| crystal | space group | theory | remark | result |
|---|---|---|---|---|
| GdMgPt | P-62m | r2SCAN meta-GGA | - | hyperbolic bandwidth 0.00 eV; avg. Im ε<sub>inter</sub> for λ from 800 to 2500 nm 38 |
| MnSnS<sub>2</sub> | #166 | r2SCAN meta-GGA | metallic, and in good metals electrons carry most of the heat | B/G 3.42; v<sub>l</sub> 4.28 km/s; v<sub>t</sub> 1.96 km/s; average acoustic velocity 2.21 km/s; Debye temperature 237 K; minimal lattice thermal conductivity (k<sub>min</sub>) 0.59 W/m·K |
| YPt<sub>4</sub>Cu | #216 | r2SCAN meta-GGA | - | ⟨q<sub>Bader</sub>⟩(Y) 1.88 e; ⟨q<sub>Bader</sub>⟩(Pt) -0.53 e; ⟨q<sub>Bader</sub>⟩(Cu) 0.24 e |
| Sc<sub>2</sub>Co<sub>3</sub>Ga | #194 | r2SCAN meta-GGA | - | magnetic moment 0.62 μB per atom |
| CdC<sub>12</sub>N<sub>2</sub>H<sub>10</sub>Br<sub>2</sub> | #2 | r2SCAN+rVV10 shifted to the HSE06 gap | - | refractive index n (λ → ∞) 1.95; optical dielectric constant 3.81; RI at 589 nm 2.07; birefringence Δn at long wavelengths 0.552; birefringence Δn at 589 nm 0.741; Abbe no. 8.9 |
| YPd<sub>2</sub>Sn | #11 | r2SCAN meta-GGA | - | absorption cross section per unit volume of a small sphere in water from 400 to 700 nm 24 μm²/μm³; absorption cross section per unit volume of a small sphere in water from 700 to 1350 nm 6.3 μm²/μm³ |
| BiNiON | #129 | r2SCAN meta-GGA | - | shortest Ni–N distance 1.95 Å; shortest Bi–O distance 2.30 Å |
| LaCuGa<sub>4</sub> | #63 | r2SCAN meta-GGA | - | reflectance at 450 nm 63 %; reflectance at 550 nm 67 %; reflectance at 633 nm 68 %; reflectance at 650 nm 68 % |
| GeBrCl | #2 | r2SCAN+rVV10 shifted to the HSE06 gap | - | refractive index n (λ → ∞) 2.17; optical dielectric constant 4.73; RI at 589 nm 2.28; birefringence Δn at long wavelengths 0.261; birefringence Δn at 589 nm 0.340; Abbe no. 15 |
| C11H10N2O3S | P-1 | r2SCAN+rVV10 shifted to the HSE06 gap | - | 589 nm refractive index along an indicatrix axis inclined at 34° to b 1.70; n(589 nm) at 32° from the a axis 2.61; refractive index (589 nm, 38° from c) 3.00 |
| Y<sub>4</sub>Ir<sub>3</sub>Cu | #123 | r2SCAN meta-GGA | - | ⟨V<sub>Bader</sub>⟩(Y) 14.3 Å^3; ⟨V<sub>Bader</sub>⟩(Ir) 27.8 Å^3; ⟨V<sub>Bader</sub>⟩(Cu) 20.5 Å^3 |
| C<sub>12</sub>H<sub>12</sub>BN<sub>8</sub>Tl | #2 | r2SCAN+rVV10 shifted to the HSE06 gap | - | 589 nm refractive index along an indicatrix axis inclined at 53° to b 1.80; n(589 nm) at 30° from the a axis 1.82; refractive index (589 nm, 21° from c) 1.86 |
| Ce<sub>2</sub>OsN<sub>3</sub> | #71 | r2SCAN meta-GGA | - | ⟨q<sub>Bader</sub>⟩(Ce) 1.89 e; ⟨q<sub>Bader</sub>⟩(Os) 0.74 e; ⟨q<sub>Bader</sub>⟩(N) -1.50 e |
| ScIrPdIn | #216 | r2SCAN meta-GGA | - | Drude plasma frequency 5.51 eV; RMS Fermi velocity 6.52 ×10⁵ m/s; product of electrical resistivity ρ and carrier mean free path λ 10.7 ×10⁻¹⁶ Ω m² |
| NaWF6 | C2/m | r2SCAN+U | - | volume per atom 16.9 Å³/atom |
| Sc4FeSb | C2/c | r2SCAN meta-GGA | - | per-atom electron population of the occupied Sc(3d) states 1.9; centroid of the occupied Sc 3d PDOS (E<sub>F</sub> = 0) -1.47 eV; per-atom electron population of the occupied Fe(3d) states 6.9; centroid of the occupied Fe 3d PDOS (E<sub>F</sub> = 0) -2.23 eV; per-atom electron population of the occupied Sb(5s) states 1.6; centroid of the occupied Sb 5s PDOS (E<sub>F</sub> = 0) -10.05 eV |
| CuTaPS5 | P-1 | r2SCAN+rVV10 | - | single-crystal elastic constant C24 -1.1 GPa; single-crystal elastic constant C25 1.0 GPa; single-crystal elastic constant C26 0.3 GPa; single-crystal elastic constant C34 2.2 GPa; single-crystal elastic constant C35 -0.7 GPa; single-crystal elastic constant C36 0.8 GPa |
| NiRu<sub>2</sub>Ir<sub>3</sub> | #12 | r2SCAN meta-GGA | - | magnetic moment 0.00 μB per atom |
| YCoP | P63/mmc | r2SCAN meta-GGA | - | ε<sub>2</sub>^inter(0.5 eV) 44; ε<sub>2</sub>^inter(0.75 eV) 47; ε<sub>2</sub>^inter(1 eV) 24; ε<sub>2</sub>^inter(1.25 eV) 20; ε<sub>2</sub>^inter(1.5 eV) 20; ε<sub>2</sub>^inter(2 eV) 10 |
| α-K<sub>2</sub>Hg<sub>3</sub>Ge<sub>2</sub>S<sub>8</sub> | - | r2SCAN+rVV10 shifted to the HSE06 gap | - | refractive index n (λ → ∞) 2.30; optical dielectric constant 5.29; RI at 589 nm 2.42; birefringence Δn at long wavelengths 0.241; birefringence Δn at 589 nm 0.270; direct absorption edge (α = 1 μm⁻¹) 3.25 eV |
| C16H28N2O10PtS4 | P-1 | r2SCAN+rVV10 shifted to the HSE06 gap | - | refractive index n (λ → ∞) 1.86; optical dielectric constant 3.44; RI at 589 nm 2.10; birefringence Δn at long wavelengths 0.465; birefringence Δn at 589 nm 0.961; direct absorption edge (α = 1 μm⁻¹) 2.26 eV |
| AgBi<sub>2</sub>InSe<sub>5</sub> | #36 | r2SCAN+rVV10 | - | DOS-weighted average of E − E<sub>VBM</sub> over occupied In 5s states -6.19 eV; per-atom electron population of the occupied In(5p) states 1.6; per-atom electron population of the occupied Se(4p) states 4.6; DOS-weighted average of E − E<sub>VBM</sub> over occupied Se 4p states -2.72 eV |
| Ca2Pd3Ge | R-3m | r2SCAN meta-GGA | - | hyperbolic bandwidth 0.00 eV; avg. Im ε<sub>inter</sub> for λ from 800 to 2500 nm 42 |
| La<sub>2</sub>Ru<sub>7</sub>B<sub>8</sub> | #84 | r2SCAN meta-GGA | - | B–B nearest-neighbor distance 1.80 Å; shortest Ru–B distance 2.06 Å; shortest La–Ru distance 3.10 Å |
| Ta<sub>2</sub>WMo<sub>8</sub> | #12 | r2SCAN meta-GGA | - | absorption cross section per unit volume of a small sphere in water from 400 to 700 nm 9.9 μm²/μm³; absorption cross section per unit volume of a small sphere in water from 700 to 1350 nm 4.0 μm²/μm³ |
| SrLa<sub>3</sub>Al<sub>2</sub> | #26 | r2SCAN meta-GGA | - | reflectance at 450 nm 58 %; reflectance at 550 nm 59 %; reflectance at 633 nm 58 %; reflectance at 650 nm 58 % |
| Ni<sub>3</sub>Te<sub>4</sub> | #227 | HSE06 hybrid DFT | - | theoretical band-gap energy 0.00 eV |
| La5Pd2Ge | I4/mcm | r2SCAN meta-GGA | - | ⟨V<sub>Bader</sub>⟩(La) 26.3 Å^3; ⟨V<sub>Bader</sub>⟩(Pd) 29.2 Å^3; ⟨V<sub>Bader</sub>⟩(Ge) 36.0 Å^3 |
| Ba<sub>4</sub>ZnSi<sub>3</sub> | #25 | r2SCAN meta-GGA | - | ΔE<sub>f</sub> -0.43 eV/atom |
| V<sub>5</sub>Se<sub>2</sub>S<sub>6</sub> | #12 | r2SCAN meta-GGA | - | energy above the ground-state hull 5 meV/atom; atomisation energy per atom 4.70 eV/atom; mass density 4.23 g/cm3 |
| CuTi<sub>3</sub>S<sub>6</sub> | #148 | r2SCAN meta-GGA | - | shear modulus of elasticity 39.8 GPa; Young's modulus E 100 GPa; Poisson's ratio ν 0.26; mass density 3.75 g/cm3; incompressibility K 67.5 GPa; universal elastic anisotropy (A<sub>U</sub>) 1.4 |
| ScHf<sub>2</sub>Rh<sub>5</sub> | #55 | r2SCAN meta-GGA | - | abs(C<sub>Q</sub>) for Hf 198 MHz; highest-frequency Hf NQR line 40.8 MHz |